Simulation summary

At the r2SCAN meta-GGA level, MgO(110) in Fm-3m, #225 (16.3 Å slab, with a stepped cut in a cell of 4.20 × 5.93 Å, for the Mg atom 1.46 Å below the outermost atom) shows a Bader charge of 1.66 e and a shortest Mg-O distance of 2.02 Å.

According to r2SCAN meta-GGA, TiC(111) in Fm-3m, #225 (17.5 Å slab, with a stepped cut in a cell of 6.12 × 6.12 Å at 60°, for the Ti atom 1.33 Å below the outermost atom) (remark: r2SCAN probably overstates the clean faces' magnetism) has a Bader charge of 1.53 e, a shortest Ti-C distance of 2.024 Å and an atomic magnetic moment of 0.16 μB.